Computed values

Within PET-OMat-S (machine-learned potential), GdYN2 in P-6m2 is found to have a heat of formation of -1.62 eV/atom.
Within LAK, Bi2RuAlO6 in R-3, rhombohedral (remark: doubtful: it includes the strain energy of another functional's geometry) is found to have a heat of formation of -1.71 eV/atom.